Calculated properties

We ran PBEsol on HSE06 geometries on a C dopant on an O site (C_O) in bixbyite indium oxide (space group #206) (charge +3, spin 1/2, about C1 symmetry, nucleus: In with 6 O at 2.13 to 2.20 Å, 6.4 Å from the atom with the most spin) (remark: this charge is never the stable one; the isotropic part lacks core polarization) and found that its isotropic ¹¹⁵In hyperfine coupling a is 112 MHz and its axial ¹¹⁵In hyperfine coupling b (A∥ = a + 2b) is 1.70 MHz.